Simulation summary

kesterite Ag2ZnSnTe4, (001)-plane biaxial strain: +2.25%, cell clamped out of plane by LDA -> energy difference ΔE with respect to the unstrained lattice 10.02 meV per atom, average in-plane normal stress (+ tensile, − compressive) 2.214 GPa
CuBiS2 (#62), -1.6% axial strain in the [001] direction by PET-OMat-S+D3(BJ) (machine-learned potential) -> energy difference ΔE with respect to the unstrained lattice 0.948 meV per atom, longitudinal stress in uniaxial tension (+) or compression (−) -0.903 GPa
chalcopyrite silver aluminum disulfide (#122), +2% axial strain in the [001] direction by vdW-DF-C09 -> energy difference ΔE with respect to the unstrained lattice 0.663 meV per atom, longitudinal stress in uniaxial tension (+) or compression (−) 0.523 GPa
ordered Mg0.5Zn0.5Se (#160), (0001)-plane biaxial strain: -3.6%, cell clamped out of plane by SevenNet-l3i5 (machine-learned potential) -> energy difference ΔE with respect to the unstrained lattice 24.15 meV per atom, average in-plane normal stress (+ tensile, − compressive) -4.599 GPa
MgTe (Fm-3m), +1.5% biaxial strain in the (111) plane by PET-OMat-S+D3(BJ) (machine-learned potential) -> energy difference ΔE with respect to the unstrained lattice 3.849 meV per atom, average in-plane normal stress (+ tensile, − compressive) 1.579 GPa
Ag2CdSnSTe3 (#8), -3% [010] uniaxial strain, lateral dimensions fixed by GGA-PBEsol -> energy difference ΔE with respect to the unstrained lattice 6.297 meV per atom, longitudinal stress in uniaxial tension (+) or compression (−) -2.228 GPa
post-perovskite magnesium metagermanate, under biaxial strain of +1% in the (010) plane by r²SCAN -> energy difference ΔE with respect to the unstrained lattice 2.724 meV per atom, average in-plane normal stress (+ tensile, − compressive) 4.709 GPa
CsTiO6Cl (#149), under biaxial strain of +2.4% in the (0001) plane by PET-OMAD-S (machine-learned potential) -> energy difference ΔE with respect to the unstrained lattice 13.01 meV per atom, average in-plane normal stress (+ tensile, − compressive) 5.549 GPa
KAuSe2 (#127), under biaxial strain of -1% in the (100) plane by r²SCAN -> energy difference ΔE with respect to the unstrained lattice 1.178 meV per atom, average in-plane normal stress (+ tensile, − compressive) -0.682 GPa
BaLuO6I (#149), under biaxial strain of +1% in the (0001) plane by BLYP -> energy difference ΔE with respect to the unstrained lattice 1.956 meV per atom, average in-plane normal stress (+ tensile, − compressive) 1.718 GPa
Ti2PtNiGe2 (#160), +2% [0001] uniaxial strain, lateral dimensions fixed by r²SCAN -> energy difference ΔE with respect to the unstrained lattice 5.634 meV per atom, longitudinal stress in uniaxial tension (+) or compression (−) 5.460 GPa
BeAg2GeS4 (I-4), +2.25% shear strain between [110] and [001] by r²SCAN -> energy difference ΔE with respect to the unstrained lattice 0.756 meV per atom, shearing stress (τ) 0.550 GPa
pyrochlore lutetium dititanate, +1% [001] uniaxial strain, lateral dimensions fixed by GGA-PBEsol -> energy difference ΔE with respect to the unstrained lattice 1.264 meV per atom, longitudinal stress in uniaxial tension (+) or compression (−) 3.583 GPa
Sn3GeSe4 (Pm), -0.75% uniaxial strain along [010] by r²SCAN+rVV10 -> energy difference ΔE with respect to the unstrained lattice 0.237 meV per atom, longitudinal stress in uniaxial tension (+) or compression (−) -0.381 GPa
ordered Mg0.5Zn0.5O (#123), -1.5% axial strain in the [110] direction by rigid-ion Morse (force field) -> energy difference ΔE with respect to the unstrained lattice 1.720 meV per atom, longitudinal stress in uniaxial tension (+) or compression (−) -4.078 GPa
PtSSe (#12), under biaxial strain of +2.4% in the (100) plane by r²SCAN+D3(BJ) -> energy difference ΔE with respect to the unstrained lattice 14.70 meV per atom, average in-plane normal stress (+ tensile, − compressive) 4.539 GPa